Calculated properties

## clean W(110) surface, MoF6 adsorbed on a full inhibitor layer of acetic acid (bound by AcOH → C2H3O2* + ½ H2; 7.4 per nm²), 1.48 nm² supercell
transition-state theory on rev-vdW-DF2//r2SCAN+rVV10 results
remark: not checked against measurements; each molecule is taken to wait as the bound ion; the adsorbed precursor is ionized, so this holds only at about one per cell; with estimated vibrations
Arrhenius activation energy E_a,des for desorption of the intact molecule, T = 400 °C: 1.32 eV
base-10 logarithm of the rate constant for desorption of the intact molecule in s⁻¹ at 250 °C: 2.6
base-10 logarithm of the rate constant for desorption of the intact molecule in s⁻¹ at 400 °C: 5.5
base-10 logarithm of the rate constant for desorption of the intact molecule in s⁻¹ at 550 °C: 7.2

## clean Ru(0001) surface, bis(ethylbenzene)molybdenum adsorbed, 1.01 nm² supercell
transition-state theory on r2SCAN+rVV10 results
remark: a structure isn't fully relaxed; crowded by its periodic images; the adsorbed molecule has a nearly broken bond
Arrhenius activation energy E_a,des for desorption of the intact molecule, T = 250 °C: 3.53 eV
log10 of the pre-exponential factor for molecular desorption in s⁻¹ at 250 °C: 18.6
base-10 logarithm of the rate constant for desorption of the intact molecule in s⁻¹ at 150 °C: -23.6
base-10 logarithm of the rate constant for desorption of the intact molecule in s⁻¹ at 250 °C: -15.5
base-10 logarithm of the rate constant for desorption of the intact molecule in s⁻¹ at 350 °C: -10.0
base-10 logarithm of the rate constant for desorption of the intact molecule in s⁻¹ at 450 °C: -6.1

## clean TiN(100) surface, MoCl5 adsorbed on a full inhibitor layer of butylphosphonic acid (bound by BuPO3H2 → PC4H10O3* + ½ H2; 5.6 per nm²), less one molecule per cell,, 1.78 nm² supercell
transition-state theory on optB88-vdW//r2SCAN+rVV10 results
remark: not checked against measurements; each molecule is taken to wait as the bound ion; the adsorbed precursor is ionized, so this holds only at about one per cell; with estimated vibrations
Arrhenius activation energy E_a,des for desorption of the intact molecule, T = 400 °C: 1.45 eV
base-10 logarithm of the rate constant for desorption of the intact molecule in s⁻¹ at 250 °C: 2.8
base-10 logarithm of the rate constant for desorption of the intact molecule in s⁻¹ at 400 °C: 6.0
base-10 logarithm of the rate constant for desorption of the intact molecule in s⁻¹ at 550 °C: 8.0

## amorphous HfO2 with 6.7 OH per nm², 1,3-dimethylimidazol-2-ylidene adsorbed, 1.19 nm² cell
transition-state theory on HSE06-D3(BJ)//r2SCAN+rVV10 results
remark: not checked against measurements; one patch of a glass that a learned potential made
Arrhenius activation energy E_a,des for desorption of the intact molecule, T = 250 °C: 1.68 eV
base-10 logarithm of the rate constant for desorption of the intact molecule in s⁻¹ at 150 °C: -2.2
base-10 logarithm of the rate constant for desorption of the intact molecule in s⁻¹ at 250 °C: 1.6
base-10 logarithm of the rate constant for desorption of the intact molecule in s⁻¹ at 350 °C: 4.2
base-10 logarithm of the rate constant for desorption of the intact molecule in s⁻¹ at 450 °C: 6.0

## a-SiO2 with a surface OH coverage of 4.1 per nm², H2O adsorbed on a full inhibitor layer of HCOOH (bound by HCOOH + OH* → CHO2* + H2O; 4.1 per nm²), 1.45 nm² supercell
transition-state theory on HSE06-D3(BJ)//r2SCAN+rVV10 results
remark: r2SCAN+rVV10 missed its lab check on layers' densities and losses; one patch of a glass that a learned potential made; the reference surface relaxed to a lower form; the slab has a lower form
Arrhenius activation energy E_a,des for desorption of the intact molecule, T = 250 °C: 0.43 eV
base-10 logarithm of the rate constant for desorption of the intact molecule in s⁻¹ at 150 °C: 9.8
base-10 logarithm of the rate constant for desorption of the intact molecule in s⁻¹ at 250 °C: 10.8
base-10 logarithm of the rate constant for desorption of the intact molecule in s⁻¹ at 350 °C: 11.4
base-10 logarithm of the rate constant for desorption of the intact molecule in s⁻¹ at 450 °C: 11.9

## native-oxide model for ruthenium consisting of a disordered RuO2 layer on Ru(0001) with 3.8 OH per square nanometre, butylphosphonic acid adsorbed, 1.57 nm² supercell
transition-state theory on rev-vdW-DF2//r2SCAN+rVV10 results
remark: not checked against measurements; a lower, reacted state exists; its electronic state is in doubt; one patch of a glass that a learned potential made
Arrhenius activation energy E_a,des for desorption of the intact molecule, T = 250 °C: 1.70 eV
base-10 logarithm of the rate constant for desorption of the intact molecule in s⁻¹ at 150 °C: 0.6
base-10 logarithm of the rate constant for desorption of the intact molecule in s⁻¹ at 250 °C: 4.4
base-10 logarithm of the rate constant for desorption of the intact molecule in s⁻¹ at 350 °C: 7.1
base-10 logarithm of the rate constant for desorption of the intact molecule in s⁻¹ at 450 °C: 8.9

## clean Cu(111) surface, bis(ethylcyclopentadienyl)ruthenium adsorbed on a full inhibitor layer of methanesulfonic acid (bound by MeSO3H → CH3SO3* + ½ H2; 5.4 per nm²), 1.48 nm² supercell
transition-state theory on optB88-vdW//r2SCAN+rVV10 results
remark: not checked against measurements; the reference layer relaxed to a lower form; with estimated vibrations
Arrhenius activation energy E_a,des for desorption of the intact molecule, T = 250 °C: 0.73 eV
base-10 logarithm of the rate constant for desorption of the intact molecule in s⁻¹ at 150 °C: 9.5
base-10 logarithm of the rate constant for desorption of the intact molecule in s⁻¹ at 250 °C: 11.2
base-10 logarithm of the rate constant for desorption of the intact molecule in s⁻¹ at 350 °C: 12.3

## a-Si3N4 surface bearing 4.3 NH2 groups and 4.3 NH groups per nm², MoCl5 adsorbed on a full inhibitor layer of butanoic acid (bound by nPrCOOH + NH2* → C4H7O2* + NH3; 4.3 per nm²), less one molecule per cell,, 1.16 nm² supercell
transition-state theory on rev-vdW-DF2//r2SCAN+rVV10 results
remark: not checked against measurements; one patch of a glass that a learned potential made; the slab has a lower form; with estimated vibrations
Arrhenius activation energy E_a,des for desorption of the intact molecule, T = 400 °C: 0.79 eV
base-10 logarithm of the rate constant for desorption of the intact molecule in s⁻¹ at 250 °C: 11.4
base-10 logarithm of the rate constant for desorption of the intact molecule in s⁻¹ at 400 °C: 13.1

## W native oxide, modeled as a-WO3 with 4.1 OH/nm², butylphosphonic acid adsorbed, 1.46 nm² supercell
transition-state theory on r2SCAN+rVV10 results
remark: not checked against measurements; one patch of a glass that a learned potential made
Arrhenius activation energy E_a,des for desorption of the intact molecule, T = 250 °C: 1.65 eV
log10 of the pre-exponential factor for molecular desorption in s⁻¹ at 250 °C: 19.9
base-10 logarithm of the rate constant for desorption of the intact molecule in s⁻¹ at 150 °C: 0.2
base-10 logarithm of the rate constant for desorption of the intact molecule in s⁻¹ at 250 °C: 4.0
base-10 logarithm of the rate constant for desorption of the intact molecule in s⁻¹ at 350 °C: 6.5
base-10 logarithm of the rate constant for desorption of the intact molecule in s⁻¹ at 450 °C: 8.3

## a-Al2O3 with a surface OH coverage of 7.2 per nm², 1-octanethiol adsorbed, 2.22 nm² supercell
transition-state theory on optB88-vdW//r2SCAN+rVV10 results
remark: not checked against measurements; one patch of a glass that a learned potential made; the slab has a lower form
Arrhenius activation energy E_a,des for desorption of the intact molecule, T = 250 °C: 1.38 eV
base-10 logarithm of the rate constant for desorption of the intact molecule in s⁻¹ at 150 °C: 3.1
base-10 logarithm of the rate constant for desorption of the intact molecule in s⁻¹ at 250 °C: 6.2
base-10 logarithm of the rate constant for desorption of the intact molecule in s⁻¹ at 350 °C: 8.3
base-10 logarithm of the rate constant for desorption of the intact molecule in s⁻¹ at 450 °C: 9.8

## a-TiO2 with a surface OH coverage of 4.1 per nm², H2 adsorbed on a full inhibitor layer of butanethiol (bound by BuSH + OH* → C4H9S* + H2O; 2.7 per nm²), 1.46 nm² supercell
transition-state theory on ωB97M-V//r2SCAN+rVV10 results
remark: r2SCAN+rVV10 missed its lab check on layers' densities and losses; one patch of a glass that a learned potential made
Arrhenius activation energy E_a,des for desorption of the intact molecule, T = 250 °C: 0.02 eV
base-10 logarithm of the rate constant for desorption of the intact molecule in s⁻¹ at 150 °C: 12.7
base-10 logarithm of the rate constant for desorption of the intact molecule in s⁻¹ at 250 °C: 12.7
base-10 logarithm of the rate constant for desorption of the intact molecule in s⁻¹ at 350 °C: 12.7
base-10 logarithm of the rate constant for desorption of the intact molecule in s⁻¹ at 450 °C: 12.7

## Cl-covered Si0.5Ge0.5(100)-(2×1) in which both atoms of every dimer carry one Cl each, SiH4 adsorbed, 1.22 nm² supercell
transition-state theory on r2SCAN+rVV10 results
remark: not checked against measurements; one random arrangement of the alloy
Arrhenius activation energy E_a,des for desorption of the intact molecule, T = 250 °C: 0.02 eV
log10 of the pre-exponential factor for molecular desorption in s⁻¹ at 250 °C: 13.0
base-10 logarithm of the rate constant for desorption of the intact molecule in s⁻¹ at 150 °C: 12.7
base-10 logarithm of the rate constant for desorption of the intact molecule in s⁻¹ at 250 °C: 12.8
base-10 logarithm of the rate constant for desorption of the intact molecule in s⁻¹ at 350 °C: 12.8
base-10 logarithm of the rate constant for desorption of the intact molecule in s⁻¹ at 450 °C: 12.8

## AlN(0001), with NH2 on three in four of the top Al atoms and NH3 on the rest, carrying the product of N-H* + Mo(NtBu)2(NMe2)2 → N-Mo(NtBu)2(NMe2)* + HNMe2, H2 adsorbed, 1.00 nm² supercell
transition-state theory on rev-vdW-DF2//r2SCAN+rVV10 results
remark: not checked against measurements; the polar slab has an unscreened field; the precursor's own reaction is doubtful
Arrhenius activation energy E_a,des for desorption of the intact molecule, T = 250 °C: 0.00 eV
base-10 logarithm of the rate constant for desorption of the intact molecule in s⁻¹ at 150 °C: 11.7
base-10 logarithm of the rate constant for desorption of the intact molecule in s⁻¹ at 250 °C: 11.7
base-10 logarithm of the rate constant for desorption of the intact molecule in s⁻¹ at 350 °C: 11.7
base-10 logarithm of the rate constant for desorption of the intact molecule in s⁻¹ at 450 °C: 11.7

## bare Mo(110), tricarbonyl(cycloheptatriene)molybdenum adsorbed on a full inhibitor layer of bis(dimethylamino)dimethylsilane (bound by SiMe2(NMe2)2 → SiC6H17N2* + ½ H2; 2.0 per nm²), 1.54 nm² cell
transition-state theory on optB88-vdW//r2SCAN+rVV10 results
remark: not checked against measurements; it binds more strongly between the inhibitors; with estimated vibrations
Arrhenius activation energy E_a,des for desorption of the intact molecule, T = 250 °C: 0.73 eV
base-10 logarithm of the rate constant for desorption of the intact molecule in s⁻¹ at 150 °C: 9.2
base-10 logarithm of the rate constant for desorption of the intact molecule in s⁻¹ at 250 °C: 10.9
base-10 logarithm of the rate constant for desorption of the intact molecule in s⁻¹ at 350 °C: 12.0

## Co(0001) precovered with one monolayer of H in threefold fcc hollows, HfCl4 adsorbed, 0.84 nm² supercell
transition-state theory on r2SCAN+rVV10 results
remark: not checked against measurements; another reaction may be faster
Arrhenius activation energy E_a,des for desorption of the intact molecule, T = 250 °C: 0.37 eV
log10 of the pre-exponential factor for molecular desorption in s⁻¹ at 250 °C: 16.1
base-10 logarithm of the rate constant for desorption of the intact molecule in s⁻¹ at 150 °C: 11.6
base-10 logarithm of the rate constant for desorption of the intact molecule in s⁻¹ at 250 °C: 12.5
base-10 logarithm of the rate constant for desorption of the intact molecule in s⁻¹ at 350 °C: 13.1

## amorphous MoO3 with an OH density of 4.1 nm⁻², as a model of native Mo oxide, MoCl5 adsorbed on a full inhibitor layer of ethanol (bound by EtOH + OH* → C2H5O* + H2O; 3.4 per nm²), 1.46 nm² supercell
transition-state theory on optB88-vdW//r2SCAN+rVV10 results
remark: not checked against measurements; one patch of a glass that a learned potential made; with estimated vibrations
Arrhenius activation energy E_a,des for desorption of the intact molecule, T = 400 °C: 1.41 eV
base-10 logarithm of the rate constant for desorption of the intact molecule in s⁻¹ at 250 °C: 3.8
base-10 logarithm of the rate constant for desorption of the intact molecule in s⁻¹ at 400 °C: 6.8
base-10 logarithm of the rate constant for desorption of the intact molecule in s⁻¹ at 550 °C: 8.7